Computed values

| crystal | symmetry | system | functional | near-Fermi-level density of states (DOS, window half-width ≈ 0.2 eV) [states/eV per atom] |
|---|---|---|---|---|
| Nb2CAs | P6_3/mmc | at the lattice parameters of Nb2CSn | PBEsol | 0.603 |